Calculated properties

PBEsol gives interstitial Al in NiAl (nickel monoaluminide) (space group Pm3̄m) (remark: not checked against measurements; its lowest form is Al on Ni's site plus Ni interstitial) a defect formation energy (effective), E_f^eff, for the on-stoichiometry crystal at 300 °C of 5.41 eV and a binding energy (positive means attraction) for Al on Ni's site and Ni interstitial of 0.59 eV.

rev-vdW-DF2 predicts that an ordered monolayer of the carboxylic acid C9H18O2 (R-COOH → RCOO* + H*, R = octyl, H* on a surface anion) on clean (101) facet of anatase-phase TiO₂ (2.58 × 10¹⁴ molecules/cm², 1 per cell) (remark: this kind of calculation missed its lab check) has a monolayer thickness (top atom of the uncoated surface to top atom of the molecules, excluding H) of 6.3 Å.

CCSD(T)//ωB97X-D3(BJ) gives gaseous PdH2 (name: palladium dihydride) (remark: not checked against measurements; a species has a lower, rearranged form; spin-contaminated) a vertical ionization energy of 8.97 eV.

rev-vdW-DF2 predicts that O₂(a) → 2 O(a) over Ru(0001) predosed with O to 5.9 atoms/nm² (1.02 nm² of surface per periodic cell) (remark: not checked against measurements) has a reaction energy at infinite separation of the adsorbed species of -2.81 eV.

rev-vdW-DF2 gives an atomic H adlayer on N-terminated ε-TaN(101̄1) (1.12 nm² of surface per periodic cell) (remark: not checked against measurements) an average formation energy per adsorbate at a coverage of 0.9 nm⁻², relative to gas-phase H₂ of -0.96 eV, an average formation energy per adsorbate at a coverage of 3.6 nm⁻², relative to gas-phase H₂ of -0.96 eV, an average formation energy per adsorbate at a coverage of 7.1 nm⁻², relative to gas-phase H₂ of -0.85 eV, an average formation energy per adsorbate at a coverage of 14.3 nm⁻², relative to gas-phase H₂ of -0.63 eV, an average formation energy per adsorbate at a coverage of 17.9 nm⁻², relative to gas-phase H₂ of -0.58 eV and an average formation energy per adsorbate at a coverage of 21.4 nm⁻², relative to gas-phase H₂ of -0.41 eV.

LAK on r2SCAN geometries gives a Zn atom (bonded to 4 O; 3.71 Å from the defect) at interstitial H (charge -1; as H on metal; nearest metals Ga at 1.6 Å, Zn at 2.1 Å, In at 2.7 Å, Zn at 3.2 Å and Ga at 3.3 Å) in amorphous In-Ga-Zn oxide (In:Ga:Zn = 1:3:6) (remark: such values missed their lab check; a learned potential made the glass; usually not the lowest form at this charge; includes a lasting rearrangement of the glass) a ⁶⁷Zn NQCC (C_Q) of -23.9 MHz.

HSE06 on r2SCAN geometries gives an extra Y atom in amorphous Si3N4 (charge +3, Fermi level at mid-gap, mean over cells' lowest sites) (remark: not checked against measurements; a learned potential made the glass; the guest binds to a flaw of the glass in some cells; the glass settled further in some cells) a solution energy relative to a free yttrium atom of -4.46 eV.

transition-state theory on ωB97M-V//r2SCAN+rVV10 predicts that the reaction [C2H3O2]* + Hf(NEtMe)4 → NEtMe* + [C2H3O2]Hf(NEtMe)3 (Hf(NEtMe)4 = tetrakis(ethylmethylamido)hafnium) at a full inhibitor layer of acetic acid (bound by AcOH + NH2* → C2H3O2* + NH3; 4.3 per nm²), less one molecule per cell, on amorphous Si₃N₄ film surface with NH₂ and NH site densities of 4.3 and 4.3 nm⁻², respectively (cell footprint 1.16 nm², gas pressure set to 10 Pa) (remark: not checked against measurements; crowded by its periodic images; from a constrained structure, not a true saddle; its edge-sharing tetrahedra may be unusually reactive; one patch of a glass that a learned potential made; the slab has a lower form; with estimated vibrations) has a lg(r_net / s⁻¹) per site, competing pathways excluded, T = 150 °C of -14.2, a lg(r_net / s⁻¹) per site, competing pathways excluded, T = 250 °C of -12.5 and a lg(r_net / s⁻¹) per site, competing pathways excluded, T = 350 °C of -11.4.

rev-vdW-DF2 predicts that the band of the wag of GeH2 bonded to two Ge (mixed with the twist of GeH2 bonded to two Ge; 2 modes per cell) at the reacting site before the step H* + H* → H2(g) (with both atoms from the first of two neighbouring top atoms that aren't dimerised (GeH-H and GeH-H); each site atom also has an outer H) on H-covered Ge(001)-2×1 (2.6 nm² cell) has an intensity-weighted mean harmonic frequency of 549 cm-1.

ωB97M-V/SMD//B3LYP-D4 gives the transition state in the aqueous oxidation of the Ge-Si bond of Ge(SiH3)3-SiH3 (a cluster model of SiGe) by H2O2 (3 further explicit waters, etchant at 1 mol/L, one-step oxidation; at this point: Ge-O forms, Si-O forms, Ge-Si breaks, O-O breaks and 3 H transfers) a Ge(central)–Si(leaving) Wiberg index of 0.47, an intrinsic atomic orbital (IAO) charge on the Ge center of -0.42 e, an IAO atomic charge on the departing Si atom of 0.79 e and a WBI(Ge–O, forming) of 0.09.

TASK predicts that CuMgSn (space group F4̄3m) (remark: not checked against measurements) has a ρ₀ × λ, isotropic constant electron mean free path of 10.7 ×10⁻¹⁶ Ω m².

a mean-field microkinetic model on r2SCAN+rVV10//rev-vdW-DF2 (worse than guessing on published processes) gives thermal atomic layer deposition of IrAl from Ir(CH₂CHCH₂)(CO)₃, followed by Al(CH₃)₃ and then H₂, on the mixed Al/Ir-terminated IrAl(110) surface (doses: 10 Pa for 2 s then 100 Pa for 10 s then 100 Pa for 10 s, with 5 s purges) (remark: this model missed its lab check; growth from the precursor alone may be false; the model has no sink for the precursor's carbon, so any that stays limits growth; self-limited growth) a net Al loading per cycle at T = 300 °C of 5.0 atoms/nm² and a net Ir loading per cycle at T = 300 °C of 5.0 atoms/nm².

scalar-relativistic CCSD(T) predicts that an isolated pair of neutral Re atoms (lowest electronic state found, head-on collision, by centre-of-mass energy) (remark: not checked against measurements; lacks spin-orbit coupling, which matters here; less sure, as one determinant describes the pair poorly) has a minimum interatomic separation R_min in a collision at 100 eV of 1.201 Å.

HSE06 ΔSCF on r2SCAN+rVV10 geometries predicts that a surface In atom (bonded to 3 O, and to C of the adsorbate; 0.5 Å below the adsorbate-free surface's top heavy atom) beside reacted (3-dimethylaminopropyl)dimethylindium (split into C6H15InN (on O) and CH3 (on In)) on bare amorphous InGaZnO4 (coverage 0.86 per nm²) (remark: its lab check passed, but had no case like this; one small patch, and a learned potential made the glass; other products may be lower) has a XPS chemical shift of In 3d5/2 from the substrate component of -0.50 eV.

PBEsol gives As on Hf's site in monoclinic HfO2 (space group P21/c) (charge -1) a dNN(As–O) of 1.86 Å, an As–O stretching force constant for the nearest O atom of 8.3 eV/Å², a 2nd shortest As-O interatomic distance around As of 1.88 Å, a radial As–O force constant kr (2nd closest neighbouring O atom) of 7.3 eV/Å², an As–O distance (3rd nearest O atom) of 1.91 Å and a k_stretch(As–O) for the 3rd nearest O of 6.5 eV/Å².

HSE06 predicts that La-V co-doped m-ZrO₂ (P21/c), 6.25 cat% La and 6.25 cat% V (cell and ions relaxed to zero stress, single Zr₂₈La₂V₂O₆₄ SQS cell) has a mean static relative permittivity at constant strain of 22.3, a lowest eigenvalue of the clamped static dielectric tensor of 17.1, an intermediate principal value of the clamped static dielectric tensor of 23.2 and a largest principal static dielectric constant at fixed strain of 26.7.